First-principles data

With B2GP-PLYP-D3(BJ)//ωB97X-D3(BJ), we obtain for the gas-phase dissociation NbCl5(NMe3) → NbCl4(NMe3) + Cl (remark: not checked against measurements) a bond strength (BDE, 0 K) of 2.87 eV.
With r2SCAN-D4//ωB97X-D3(BJ), we obtain for the PCl$_{2}$ + NiPr$_{2}$ dissociation channel of the isolated PCl$_{2}$(NiPr$_{2}$) molecule (remark: not checked against measurements) a bond strength (BDE, 0 K) of 2.76 eV.
With ωB97M-V//ωB97X-D3(BJ), we obtain for the gas-phase dissociation WHEt5 → WHEt4 + C2H5 (remark: not checked against measurements) a bond strength (BDE, 0 K) of 1.49 eV.
With PBE0-D3(BJ)//ωB97X-D3(BJ), we obtain for the gas-phase dissociation Cr(CO)5(CNMe) → Cr(CO)4(CNMe) + CO (CNMe: methyl isocyanide) (remark: not checked against measurements) a bond strength (BDE, 0 K) of 1.86 eV.
With PBE0-D3(BJ)//ωB97X-D3(BJ), we obtain for the gas-phase dissociation Cu(nacnac)(CNMe) → Cu(CNMe) + nacnac (CNMe: methyl isocyanide, nacnac: N,N'-dimethyl-2,4-pentanediiminato) (remark: not checked against measurements) a bond strength (BDE, 0 K) of 4.20 eV.
Calculations on the gas-phase dissociation TeMePh → TeMe + Ph with ωB97M-V//ωB97X-D3(BJ) (remark: not checked against measurements) yield a bond strength (BDE, 0 K) of 2.64 eV.
With PBE0-D3(BJ)//ωB97X-D3(BJ), we obtain for the gas-phase dissociation NbCl5(PMe3) → NbCl4(PMe3) + Cl (remark: not checked against measurements) a bond strength (BDE, 0 K) of 2.95 eV.
With CCSD(T)//ωB97X-D3(BJ), we obtain for the gas-phase bond fission of CuCl(PF$_{3}$) yielding Cu(PF$_{3}$) + Cl (remark: not checked against measurements) a bond strength (BDE, 0 K) of 5.12 eV.
With CCSD(T)//ωB97X-D3(BJ), we obtain for the gas-phase dissociation SeCl(NHtBu) → Se(NHtBu) + Cl (remark: not checked against measurements) a bond strength (BDE, 0 K) of 2.53 eV.
Calculations on the gas-phase bond fission of MgH(NiPr$_{2}$) yielding Mg(NiPr$_{2}$) + H with PBE0-D3(BJ)//ωB97X-D3(BJ) (remark: not checked against measurements) yield a bond strength (BDE, 0 K) of 2.85 eV.
Calculations on the gas-phase dissociation TeH(NEt2) → TeH + NEt2 with PBE0-D3(BJ)//ωB97X-D3(BJ) (remark: not checked against measurements) yield a bond strength (BDE, 0 K) of 1.56 eV.
Calculations on the gas-phase dissociation Ti(OMe)4(OMe2) → Ti(OMe)3(OMe2) + OCH3 with ωB97M-V//ωB97X-D3(BJ) (remark: not checked against measurements) yield a bond strength (BDE, 0 K) of 3.75 eV.